DFT results

Calculations on the model's only Zn atom bonded to three O in the amorphous InGaZn4O7 in a stack of amorphous Al2O3 on amorphous InGaZn4O7 with PBEsol on HSE06 geometries (remark: atoms' shifts narrowly missed their lab check; one small model of the interface) yield an initial-state Zn 2p binding energy minus the mean value inside amorphous InGaZn4O7 of 0.87 eV.